Simulation summary

With rev-vdW-DF2, we obtain for MoBr3 adsorbed on Mo(321) (remark: some starts fell apart, so it may be short-lived) a shortest Mo_ads–Mo_surf distance of 2.32 angstrom, a minimum adsorbate–surface Br–Mo distance of 2.62 angstrom and a longest Mo-Br bond length in the adsorbate of 2.79 angstrom.